Q: What does optB88-vdW on rev-vdW-DF2 geometries give for an ordered monolayer of the thiol C12H23F3S (R-SH → RS* + ½ H2, R = 12,12,12-trifluorododecyl) on unmodified TiN (100) surface (4.48 molecules/nm², 2 per cell) (remark: not checked against measurements; noisy by about 0.05 eV)?
A: The bare-substrate work function is 3.18 eV.

Task: estimate the HSE06 on r2SCAN geometries result for an O atom (bonded to 2 In and 2 Zn at 1.94 to 2.24 Å) in amorphous In-Ga-Zn oxide (In:Ga:Zn = 2:1:2) (defect-free, quenched sample 7) (remark: such values missed their lab check; a learned potential made the glass).
Answer: C_Q (e²qQ/h) of ¹⁷O 2.25 MHz

Task: estimate the r2SCAN molecular dynamics result for the recoil ejection of AlF from the surface of rearranged form of amorphous Al2O3 with F, then modified (O replaced by 2 F: 1.8 per nm²) (kick along the outward normal to the group AlF as a whole, which has 1 Al-O and 3 Al-F bonds to the surface and whose Al lies 1.46 Å below the highest atom, 1.11 nm² cell at 0 K, one trajectory after a recoil of 13.15 eV, the departing fragment being the kicked atoms with any ligands that hung on them, less any that have broken away) (remark: a learned potential made the glass).
Answer: surface-ward force on the departing fragment at 100.76 fs -0.73 eV/Å and surface-ward force on the departing fragment at 121.87 fs 0.97 eV/Å

Task: estimate the r2SCAN result for N_O-H complex near the a-Al2O3/a-InGaZn4O7 interface (6.4 angstroms inside the InGaZn4O7 (amorphous) from interface 1) (remark: one site in one model; includes a wider rearrangement of the stack; not checked against measurements).
Answer: hydrogen binding energy (positive when bound, relative to the free atom) for a charge-conserving reaction at q = +4 3.99 eV

Q: What does optB88-vdW//rev-vdW-DF2 give for the cleavage of CH3OH* into CH3O* and H* on the (0001) face of ruthenium predosed with 3.1 Me-amd per square nanometre (1.59 nm² cell, Me-amd: N,N'-dimethylacetamidinate) (remark: the same calculation in rev-vdW-DF2 missed its lab check on clean surfaces' barriers)?
A: The activation energy from the adsorbed reactant is 0.76 eV, the reverse activation energy relative to the separately adsorbed products is 1.05 eV and the energy of the activated complex relative to the reactant in the gas phase is 0.39 eV.

Task: estimate the CCSD(T)//ωB97X-D3(BJ) result for the gas-phase dissociative ionization e⁻ + SiCl3(OSiMe3) → SiCl2(OSiMe3)⁺ + Cl + 2 e⁻ (remark: not checked against measurements).
Answer: thermodynamic threshold (T = 0 K) 11.79 eV

Task: estimate the PBEsol on HSE06 geometries result for a H–Ti defect pair (H_i–Ti_Hf) in ordered Hf0.5Zr0.5O2 (space group Pc, #7) (polar orthorhombic phase, Hf and Zr in alternate (001) planes, charge 0, spin 1/2, about C1 symmetry, nucleus: Zr with 7 O at 2.04 to 2.26 Å, 3.33 Å from the atom with the most spin) (remark: hardly checked against measurements for such a metal; the isotropic part is numerically unsure by about 3 MHz; the isotropic part lacks core polarization).
Answer: ⁹¹Zr Fermi contact term A_iso -4.47 MHz

Q: What does r2SCAN on HSE06 geometries give for a Ti–C defect pair (Ti_Hf–C_O) in monoclinic HfO2 (space group P2_1/c, #14) (charge +1, spin 1/2, on the O site with 3 Hf at a mean 2.08 Å, about C1 symmetry, nucleus: Ti with 1 C at 1.96 Å and 6 O at 1.99 to 2.23 Å, part of the defect, 1.96 Å from the atom with the most spin) (remark: transition-metal guests' couplings missed their lab check; this charge is never the stable one; much of the isotropic part may be the PAW potential's error; the orbital term is left out, and may be large; in a test radical the isotropic part was over 25% off the all-electron value)?
A: The isotropic hyperfine parameter a for ⁴⁷Ti is 0.95 MHz.

Q: What does rev-vdW-DF2 give for the band of the bend of OH bonded to Si (mixed with the Si-O stretch of OH bonded to Si; bend of OH bonded to Hf and Si; the higher in wavenumber of 2 such; one mode per cell) at the reacting site after the step Hf-O-H* + AlMe3 → Hf-O-AlMe2* + CH4 (earlier: HfCl4 binds at O-H and loses Cl as HCl, then H2O replaces the grafted group's Cl with OH, releasing HCl (three times)) on hydroxylated α-cristobalite SiO2(101) (single silanols, 4.9 OH/nm²) (lateral cell size 1.6 nm²) (remark: such values missed their lab check in r2SCAN+rVV10; the product may have lower forms)?
A: The harmonic vibrational wavenumber ν̃ is 999 cm⁻¹.

Task: estimate the HSE06-D3(BJ)//r2SCAN+rVV10 result for the reaction Sn* + 4 F* + 2 Hdmae(g) → Sn vacancy + SnF2(dmae)2(g) + 2 HF(g) (dmae = 2-dimethylaminoethoxide) at a top Sn atom (originally bonded to 5 O and 1 F) on SnO2(110) (rutile, fluorinated, F coverage 9.3 nm⁻²) (lateral cell area of 1.29 nm²) (remark: r2SCAN+rVV10 missed its lab check on which materials etch; sensitive to the slab's thickness).
Answer: energy of the overall reaction per atom removed 4.59 eV

Q: What does DLPNO-CCSD(T)/CBS//B3LYP-D4 plus ωB97M-V/SMD solvation give for the aqueous cleavage of the Si-O bond of Si(OSiH3)2F-OSiH3 (a cluster model of SiO2) by acid hydrolysis with H3O⁺ (3 further explicit waters, etchant at 1 mol/L, associative path) (remark: this method missed its lab check; probably too high, as the hydronium must stay beside the bond)?
A: The relative Gibbs energy of intermediate 1 (adduct, 25 °C, separated reactants = 0) is 84.6 kJ/mol, the free energy of the second transition state (2 hydrogen transfers) with respect to the isolated reactants at 25 °C is 104.0 kJ/mol, the ΔG(IM2) relative to isolated reactants (adduct, T = 25 °C) is 92.4 kJ/mol and the ΔG(separated reactants → adduct IM3) at 25 °C is 94.3 kJ/mol.

Q: What does r2SCAN with HSE06 band edges give for Fe in an interstitial position in ordered Ga0.875Al0.125As (space group F-43m, #216) (ordered alloy, at the chemical-potential limit that minimizes the defect formation energy, μ_Fe = 0 eV referenced to the element) (remark: a lower state may be missing; the defect may not keep this charge in a larger cell; not checked against measurements)?
A: The E_f(q = +3, EF = E_VBM) is 1.78 eV.

Task: estimate the HSE06 result for Cr on Al's site in InAl3P4 (space group P-43m) (an ordered alloy, with the pure elements as reservoirs) (remark: a hybrid suits this metal reservoir poorly; not checked against measurements).
Answer: formation energy with the Fermi level at midgap 1.73 eV, favoured charge state with the Fermi energy at the middle of the band gap 0.00 e, E_f(q = +1, EF = E_VBM) 1.45 eV, E_f(q = 0, EF = E_VBM) 1.73 eV, E_f(q = -1, EF = E_VBM) 3.00 eV and E_f(q = -2, EF = E_VBM) 5.39 eV

Q: What does r2SCAN give for an O atom (bonded to 1 In, 1 Ga and 1 Zn; 3.04 Å from the defect) at an O vacancy (charge +2; the missing O was bonded to 2 In and 1 Ga; nearest metals In at 2.3 Å, In at 2.3 Å, Ga at 3.2 Å, Ga at 3.3 Å and Ga at 3.3 Å) in amorphous In-Ga-Zn-O (In:Ga:Zn = 1:1:2) (remark: such values missed their lab check; a learned potential made the glass; includes a lasting rearrangement of the glass)?
A: The C_Q (e²qQ/h) of ¹⁷O is 5.07 MHz and the EFG asymmetry parameter η is 0.46.

Task: estimate the optB88-vdW//rev-vdW-DF2 result for SiH3N(CH3)2* → SiH2N(CH3)2* + H* on tetragonal MoSi2(112), Si-terminated, 1.8 C6H6 nm⁻² precoverage (simulation cell of 1.65 nm² in the surface plane) (remark: the same calculation in rev-vdW-DF2 missed its lab check on clean surfaces' barriers; the barrier may be too high, as the path starts above the reactants' lowest state; any barrier to entering the layer is left out).
Answer: energy of the activated complex relative to the reactant in the gas phase -0.16 eV

Task: estimate the PBEsol on HSE06 geometries result for B on Si's site next to B on Si's site in HfSiO4 (space group I41/amd) (charge -1, spin 1/2, about C1 symmetry, nucleus: Hf with 8 O at 2.08 to 2.37 Å, 2.32 Å from the atom with the most spin) (remark: this charge is never the stable one; the isotropic part lacks core polarization).
Answer: isotropic component of the ¹⁷⁷Hf hyperfine tensor -10.2 MHz and axial part (A∥ − A_iso)/2 of the ¹⁷⁷Hf hyperfine tensor -0.37 MHz